According to DFT (r2SCAN), NaCrF6(001) (Fm-3m, no. 225) (8.1 Å thick) has a magnetic moment of 0.12 μB/atom.

According to DFT (r2SCAN), the point defect I_Te (site 4 of 6) in Ge3Bi2Te6 (Cm, no. 8) (1 out of 18) (remark: doubtful: it includes the strain energy of another functional's geometry) has a substitution energy E_sub of 0.34 eV.

According to rVV10, a nanosheet of GaGeSe (R-3m, no. 166) (2-layer stack) has an EA of 5.04 eV.

At the hybrid DFT (HSE06) level, Zn2GaNO2(100) (Cmc21, no. 36) (9.6 Å thick) shows an E_surf of 0.82 J/m^2.